First-principles data

r2SCAN+U run on brownmillerite-type Ca₂MnFeO₅ finished: hole effective mass along the c axis = 4.7 mₑ, a-axis hole effective mass = 6.1 mₑ, m*h,b = 15 mₑ
r²SCAN run on CsV(PO4)2 (space group C2/m) finished: m*h,b = 1.5 mₑ, effective mass of holes normal to the (100) plane = 13 mₑ, hole effective mass along the c axis = 33 mₑ
r2SCAN+rVV10 run on orthorhombic Nb₂PS₁₀ (space group #18) finished: m*h,b = 1.4 mₑ, a-axis hole effective mass = 3.3 mₑ
r²SCAN run on orthorhombic MgScVS₄ (space group #74) finished: a-axis hole effective mass = 9.8 mₑ, hole effective mass along the c axis = 15 mₑ, m*h,b = 18 mₑ
r2SCAN+rVV10 run on monoclinic RbSr₃Br₇ (space group #12) finished: [101] hole mass = 1.1 mₑ, m*h,b = 7.7 mₑ, hole mass 15° off [101̄] = 36 mₑ
r²SCAN run on Li2ZrS3 (space group C2/m) finished: mh at 2° to the (001) plane normal = 0.74 mₑ, hole effective mass mh* at 2° from [100] = 1.1 mₑ, m*h,b = 1.1 mₑ
r2SCAN+rVV10 run on Na2BeGeCl6 (space group R3) finished: m* of holes parallel to the (001) plane = 12 mₑ, hole effective mass along the c axis = 4.0 mₑ
r2SCAN+rVV10 run on GdSbBr6 (space group C2) finished: hole effective mass at 19° from the normal to the bc plane = 1.2 mₑ, hole effective mass at 19° from the c axis = 2.7 mₑ, m*h,b = 3.4 mₑ
r2SCAN+rVV10 run on monoclinic NaPbAuS₂ (space group #13) finished: hole mass 3° off [101̄] = 0.42 mₑ, hole mass 8° off [101] = 0.63 mₑ, m*h,b = 0.76 mₑ
r²SCAN run on rhombohedral Rb₂Zn₃PdF₁₂ (space group #166) finished: m* of holes parallel to the (001) plane = 1.1 mₑ
r2SCAN+rVV10 run on monoclinic K₃TlCl₆ (space group #14) finished: mh at 3° to the (001) plane normal = 6.3 mₑ, hole mass mh (⊥ to that direction) = 32 mₑ
r²SCAN run on Y2Sc4S9 (space group P-3c1) finished: m* of holes parallel to the (001) plane = 1.1 mₑ, hole effective mass along the c axis = 0.61 mₑ
r2SCAN+rVV10 run on C12H12Ag2CoN8 (space group P-421c) finished: hole effective mass along the c axis = 32 mₑ
r²SCAN run on triclinic Th(HSO₄)₂(SO₄) (space group #2) finished: hole mass 2° off [11̄1] = 8.9 mₑ, hole mass 11° off [110] = 35 mₑ
r²SCAN run on Ga3Al2P3S3 (space group Pmm2) finished: a-axis hole effective mass = 0.46 mₑ, hole effective mass along the c axis = 10 mₑ, m*h,b = 28 mₑ
r²SCAN run on rhombohedral Rb₂U₃IrO₁₂ (space group #166) finished: m* of holes parallel to the (001) plane = 2.1 mₑ, hole effective mass along the c axis = 2.5 mₑ
r²SCAN run on Ba4PdO6 (space group R-3c) finished: m* of holes parallel to the (001) plane = 1.8 mₑ, hole effective mass along the c axis = 1.2 mₑ
r2SCAN+rVV10 run on monoclinic Rb₃U₂NpSe₆ (space group #12) finished: a-axis hole effective mass = 2.1 mₑ, m*h,b = 4.3 mₑ
r²SCAN run on triclinic NaHSe₂ (space group #1) finished: hole effective mass mh* at 4° from [100] = 0.25 mₑ, hole effective mass at 18° from the normal to the ac plane = 3.5 mₑ, hole effective mass at 17° from the c axis = 12 mₑ
r²SCAN run on monoclinic CeVO₄Cl (space group #12) finished: hole effective mass along the c axis = 0.67 mₑ
r2SCAN+rVV10 run on orthorhombic KSn₃As₃ (space group #62) finished: hole effective mass along the c axis = 0.27 mₑ, m*h,b = 0.52 mₑ, a-axis hole effective mass = 1.1 mₑ
r2SCAN+rVV10 run on tetragonal Sr₂Ca₂Sb₂S (space group #139) finished: m* of holes parallel to the (001) plane = 1.3 mₑ, hole effective mass along the c axis = 0.23 mₑ
r2SCAN+rVV10 run on triclinic C₂₀H₂₆CdN₄O₁₂S₂ (space group #2) finished: hole effective mass at 2° from the c axis = 9.2 mₑ, hole mass 14° off [110] = 40 mₑ
r²SCAN run on trigonal Ra₃CdNb₂O₉ (space group #164) finished: m* of holes parallel to the (001) plane = 1.9 mₑ, hole effective mass along the c axis = 2.2 mₑ
r2SCAN+rVV10 run on rhombohedral FrNi₂Se₃ (space group #166) finished: m* of holes parallel to the (001) plane = 2.5 mₑ, hole effective mass along the c axis = 8.8 mₑ
r2SCAN+U+rVV10 run on monoclinic TlMn₂In₂Cl₇ (space group #12) finished: a-axis hole effective mass = 1.3 mₑ, m*h,b = 1.5 mₑ
r²SCAN run on trigonal KTl₃Be₂F₈ (space group #164) finished: m* of holes parallel to the (001) plane = 2.6 mₑ, hole effective mass along the c axis = 5.0 mₑ
r2SCAN+U run on monoclinic Fe₂O(PO₄) (space group #15) finished: a-axis hole effective mass = 1.0 mₑ, m*h,b = 1.0 mₑ
r²SCAN run on β-K2SO4-type cesium selenate (space group #62) finished: a-axis hole effective mass = 6.1 mₑ, m*h,b = 19 mₑ
r2SCAN+rVV10 run on triclinic NaCmBr₄ (space group #2) finished: hole effective mass at 9° from the c axis = 2.4 mₑ, hole effective mass at 15° from the normal to the bc plane = 3.5 mₑ, effective mass of holes at 16° to the b-axis = 11 mₑ
r2SCAN+U run on monoclinic SrMnO₄ (strontium manganate(VI)) (space group #14) finished: a-axis hole effective mass = 1.7 mₑ, out-of-plane hole effective mass (⊥ ab) = 6.1 mₑ, m*h,b = 12 mₑ
r2SCAN+rVV10 run on triclinic C₄₄H₂₈LiN₄ (space group #2) finished: hole effective mass at 13° from the c axis = 11 mₑ, hole mass 22° off [110] = 18 mₑ